crystal & space group & system & functional & remark & result \\
\hline
C14 Laves phase Na$_{2}$K & - & - & r²SCAN & - & density of states within about 0.4 eV of the Fermi level 0.543 states/eV per atom \\
Ni3O4 & I41/amd & - & GGA-PBEsol & doubtful & density of states within about 0.4 eV of the Fermi level 0.577 states/eV per atom; largest spin moment on one atom 1.048 μB \\
hafnium molybdenum nitride (HfMoN$_{2}$) & P312 & substitutional bismuth on the molybdenum site (site 3 of 3), 1 of 9 replaced & v2-sregTM & - & density of states within about 0.4 eV of the Fermi level 0.333 states/eV per atom \\
CoZrSiGe & R3m & substitutional arsenic on the silicon site, with 12.5% arsenic & GGA-PBEsol & - & density of states within about 0.4 eV of the Fermi level 0.550 states/eV per atom \\
ordered Hf$_{2}$NiAs$_{0.75}$P$_{0.25}$ & Cm & - & r²SCAN & - & density of states within about 0.4 eV of the Fermi level 0.580 states/eV per atom; energy of mixing from Hf2NiP and Hf2NiAs in the P21/m structure 2.127 meV/atom \\
Nb$_{2}$VCr intermetallic & Cmmm & - & HSE06 & - & density of states within about 0.4 eV of the Fermi level 1.032 states/eV per atom \\
titanium tantalum niobium carbide (TiTa$_{3}$Nb$_{2}$C$_{3}$) & P3m1 & neutral missing carbon atom (site 1 of 3), 36-atom host supercell & MS-PBEl & - & density of states within about 0.4 eV of the Fermi level 0.593 states/eV per atom \\
FeRuPd$_{6}$Ni$_{4}$ intermetallic & C2/m & - & HSE06 & - & density of states within about 0.4 eV of the Fermi level 0.364 states/eV per atom; spin polarisation near the Fermi level -47.16 %; largest spin moment on one atom 3.704 μB \\
Hf$_{2}$Zr$_{7}$ intermetallic & P$\bar{6}$2m & substitutional niobium on the zirconium site (11-fold site), 1 of 21 replaced & GGA-PBEsol & - & density of states within about 0.4 eV of the Fermi level 1.174 states/eV per atom \\
hafnium indium nitride (Hf$_{4}$InN$_{3}$) & P6$_{3}$/mmc & neutral indium-on-hafnium antisite (6-fold site), 48-atom host supercell & r2SCAN+SOC & - & density of states within about 0.4 eV of the Fermi level 0.219 states/eV per atom \\
eta-Cr$_{3}$Nb$_{3}$C & - & - & vdW-DF3-opt2 & doubtful: the average over energy may be far from the value at the Fermi level itself, and can even change the other way & density of states within about 0.4 eV of the Fermi level 0.822 states/eV per atom \\
Pt3Cu2Al3 & P4mm & neutral Pt-on-Al antisite (next to 6 Al, 4 Cu and 2 Pt), 32-atom cell & optB88-vdW & - & density of states within about 0.4 eV of the Fermi level 0.374 states/eV per atom \\
Y5N & R-3m & P substituting for N, 1 in 4 & r²SCAN & - & density of states within about 0.4 eV of the Fermi level 1.135 states/eV per atom \\
tungsten titanium iridium oxide (WTi$_{2}$IrO$_{8}$) & Cmm2 & neutral missing oxygen atom (site 4 of 4), 24-atom host supercell & HSE06 & - & density of states within about 0.4 eV of the Fermi level 0.031 states/eV per atom \\
ZrHf$_{4}$C$_{4}$N & R3m & - & GGA-PBEsol & - & density of states within about 0.4 eV of the Fermi level 0.164 states/eV per atom \\
Ca2Zn7In & C222 & Li substituting for Zn (site 3 of 5), 1 in 21 & r²SCAN & - & density of states within about 0.4 eV of the Fermi level 0.414 states/eV per atom \\
niobium gallium antimonide (Nb$_{5}$GaSb$_{2}$) & C2/c & neutral missing antimony atom, 32-atom host supercell & GGA-PBEsol & - & density of states within about 0.4 eV of the Fermi level 0.668 states/eV per atom \\
fluorite-type In$_{2}$Pt & - & substitutional tin on the platinum site, with 6.25% tin & optB88-vdW & doubtful & density of states within about 0.4 eV of the Fermi level 0.396 states/eV per atom \\
Ti$_{4}$GaSn intermetallic & P$\bar{6}$m2 & substitutional aluminum on the gallium site, 1 of 6 replaced & r2SCAN+SOC & - & density of states within about 0.4 eV of the Fermi level 0.881 states/eV per atom \\
magnesium scandium arsenide (Mg$_{2}$ScAs$_{2}$) & P$\bar{3}$m1 & - & SG4 & - & density of states within about 0.4 eV of the Fermi level 0.450 states/eV per atom \\
La2Cu3Ga & Fmmm & Pd substituting for Cu (site 2 of 2), 8.33% Pd & GGA-PBEsol & - & density of states within about 0.4 eV of the Fermi level 0.785 states/eV per atom \\
Sc4Pt3Ag & R-3m & - & r2SCAN+SOC & - & density of states within about 0.4 eV of the Fermi level 0.595 states/eV per atom \\
Ru$_{3}$Co$_{3}$Ni$_{2}$Al$_{4}$ intermetallic & P2/m & substitutional palladium on the cobalt site (8-fold site), with 11.1% palladium & GGA-PBEsol & - & density of states within about 0.4 eV of the Fermi level 0.962 states/eV per atom; spin polarisation near the Fermi level -8.52 %; net spin moment of the cell 5.362 μB; largest spin moment on one atom 0.816 μB \\
lanthanum cobalt boride (LaCo$_{4}$B$_{4}$) & P4$_{2}$/n & substitutional strontium on the lanthanum site, 1 of 4 replaced & r2SCAN+SOC & - & density of states within about 0.4 eV of the Fermi level 0.495 states/eV per atom \\
CaF2-type nickel disilicide & - & substitutional manganese on the silicon site, 1 of 16 replaced & LDA & - & density of states within about 0.4 eV of the Fermi level 0.290 states/eV per atom; spin polarisation near the Fermi level -1.36 %; net spin moment of the cell 4.063 μB; largest spin moment on one atom 3.600 μB \\
AuAl intermetallic & Pnma & substitutional gallium on the gold site, with 6.25% gallium & GGA-PBEsol & doubtful: the cells may differ in a second way, such as a distortion that only some of them made, so their differences needn't come from the stated change & density of states within about 0.4 eV of the Fermi level 0.221 states/eV per atom \\
titanium niobium molybdenum carbide (Ti$_{6}$NbMoC$_{4}$) & R3m & substitutional lead on the titanium site (site 1 of 2), 1 of 12 replaced & HSE03 & - & density of states within about 0.4 eV of the Fermi level 0.523 states/eV per atom \\
Mg$_{7}$In$_{2}$Ga$_{2}$ intermetallic & C2/m & substitutional lead on the indium site, 1 of 6 replaced & GGA-PBEsol & - & density of states within about 0.4 eV of the Fermi level 0.369 states/eV per atom \\
Cu$_{3}$SiTe$_{4}$ & I$\bar{4}$2m & neutral missing silicon atom, 32-atom host supercell & GGA-PBEsol & - & density of states within about 0.4 eV of the Fermi level 0.528 states/eV per atom \\
TiAu$_{4}$ intermetallic & C2/m & substitutional cadmium on the gold site, 1 of 24 replaced & HSE06 & doubtful: the average over energy may be far from the value at the Fermi level itself, and can even change the other way & density of states within about 0.4 eV of the Fermi level 0.503 states/eV per atom \\
Ti$_{6}$PtIn intermetallic & Pm$\bar{3}$ & neutral oxygen interstitial, 32-atom host supercell & HSE06 & - & density of states within about 0.4 eV of the Fermi level 0.624 states/eV per atom \\
Mo$_{6}$ScCo$_{17}$ intermetallic & C2 & - & HSE06 & - & density of states within about 0.4 eV of the Fermi level 0.570 states/eV per atom \\